At the RPBE//r²SCAN+rVV10 level, the reaction N(surface) + 1/2 O2(g) → O(surface) + 1/2 N2(g) on initially bare ZrN(100), after replacing 1.2 N per nm² by O (0.84 nm² cell) (remark: not checked against measurements) shows an average ΔE of reaction over the coverage range from zero to the present coverage of -1.88 eV.
At the RPBE//r²SCAN+rVV10 level, the reaction H(surface) + HCl(g) → Cl(surface) + H2(g) on diamond(111), with one H on each top C atom, after replacing 4.6 H per nm² by Cl (0.88 nm² cell) (remark: r2SCAN+rVV10 missed its lab check on metals) shows an average ΔE of reaction over the coverage range from zero to the present coverage of 1.04 eV and a mean reaction energy between 1.1 nm⁻² and this coverage of 1.06 eV.
At the rev-vdW-DF2//r²SCAN+rVV10 level, the reaction O(surface) + 1/2 S2(g) → S(surface) + 1/2 O2(g) on rearranged form of bare monoclinic ZrO2(001), after replacing 0.9 O per nm² by S (1.07 nm² supercell) (remark: not checked against measurements) shows an average ΔE of reaction over the coverage range from zero to the present coverage of 1.40 eV.
At the rev-vdW-DF2//r²SCAN+rVV10 level, the reaction H2S(g) → S(surface) + H2(g) on Ag(111) + 4.6 S/nm² (adsorbed on the bare surface) (0.86 nm² supercell) (remark: r2SCAN+rVV10 missed its lab check; a rebuilt layer, which a real surface needn't reach) shows an average ΔE of reaction over the coverage range from zero to the present coverage of -0.43 eV.
At the r²SCAN+rVV10 level, the reaction 1/2 N2(g) → N(surface) on Ru(10-10) + 6.5 N/nm² (adsorbed on the bare surface) (0.92 nm² supercell) (remark: this method missed its lab check; r2SCAN+rVV10's magnetism here may be an artefact) shows an average ΔE of reaction over the coverage range from zero to the present coverage of -0.73 eV and a mean reaction energy between 4.4 nm⁻² and this coverage of -0.52 eV.
At the (RPA+rSE)@PBEsol//r²SCAN+rVV10 level, the reaction O(surface) + 2 HCl(g) → 2 Cl(surface) + H2O(g) on TiO2-terminated tetragonal SrTiO3(001), initially bare, with 2.5 O per nm² each replaced by 2 Cl (1.21 nm² supercell) (remark: not checked against measurements; rSE may overbind here) shows an average ΔE of reaction over the coverage range from zero to the present coverage of -1.55 eV.
According to RPBE//r²SCAN+rVV10, the reaction S(g) → S(surface) on initially clean Si(100)-p(2×2) with buckled dimers after adsorption of 3.4 S atoms per nm² (1.18 nm² supercell) (remark: r2SCAN+rVV10 missed its lab check on metals; a rebuilt layer, which a real surface needn't reach) has an average ΔE of reaction over the coverage range from zero to the present coverage of -4.31 eV.
At the RPBE//r²SCAN+rVV10 level, the reaction NH3(g) → N(surface) + 3/2 H2(g) on initially unpassivated InP(110) with nitrogen adsorbed to an areal density of 4.1 atoms/nm² (1.47 nm² supercell) (remark: r2SCAN+rVV10 missed its lab check on metals; a rebuilt layer, which a real surface needn't reach) shows an average ΔE of reaction over the coverage range from zero to the present coverage of 1.33 eV.
At the RPBE//r²SCAN+rVV10 level, the reaction NH3(g) → N(surface) + 3/2 H2(g) on initially bare Si-Co-Si-trilayer-terminated CoSi2(111) after adsorption of 8.2 N per nm² (1.10 nm² supercell) (remark: not checked against measurements; a rebuilt layer, which a real surface needn't reach) shows an average ΔE of reaction over the coverage range from zero to the present coverage of 0.31 eV.
According to RPBE//r²SCAN+rVV10, the reaction HCl(g) → HCl(surface, split or whole) on (0001)-oriented α-quartz SiO2 taken from a bare surface of siloxane bridges to a loading of 3.5 adsorbed HCl per nm² (1.44 nm² supercell) (remark: not checked against measurements; a rebuilt layer, which a real surface needn't reach) has a mean reaction energy between 2.8 nm⁻² and this coverage of -0.35 eV.
According to r²SCAN+rVV10, the reaction Cl(g) → Cl(surface) on initially bare Ta(110), after adsorbing 9.8 Cl per nm² (0.92 nm² cell) (remark: this method missed its lab check) has an average ΔE of reaction over the coverage range from zero to the present coverage of -4.71 eV.
According to HSE06//r²SCAN+rVV10, the reaction HF(g) → F(surface) + 1/2 H2(g) on initially unpassivated 4H-SiC(11-20) with 29.8 nm⁻² adsorbed F (1.07 nm² supercell) (remark: r2SCAN+rVV10 missed its lab check on metals; a rebuilt layer, which a real surface needn't reach) has an average ΔE of reaction over the coverage range from zero to the present coverage of -0.94 eV.
According to rev-vdW-DF2//r²SCAN+rVV10, the reaction I(g) → I(surface) on initially bare Ir(100), after adsorbing 0.9 I per nm² (1.18 nm² cell) (remark: r2SCAN+rVV10 missed its lab check) has an average ΔE of reaction over the coverage range from zero to the present coverage of -3.55 eV.
According to r²SCAN+rVV10, the reaction I(g) → I(surface) on Al(100) + 3.1 I/nm² (adsorbed on the bare surface) (1.27 nm² supercell) (remark: this method missed its lab check; a rebuilt layer, which a real surface needn't reach) has an average ΔE of reaction over the coverage range from zero to the present coverage of -2.62 eV.
According to r²SCAN+rVV10, the reaction I(g) → I(surface) on Nb(110) + 4.3 I/nm² (adsorbed on the bare surface) (0.92 nm² supercell) (remark: this method missed its lab check) has an average ΔE of reaction over the coverage range from zero to the present coverage of -4.24 eV.
According to r²SCAN+rVV10, the reaction O(surface) + F2(g) → 2 F(surface) + 1/2 O2(g) on rearranged form of fluorinated α-Al2O3(1-102), with terminal F and bridging F, after replacing 2.5 O per nm² by 2 F each (1.22 nm² supercell) (remark: not checked against measurements; a rebuilt layer, which a real surface needn't reach) has an average ΔE of reaction over the coverage range from zero to the present coverage of -5.03 eV.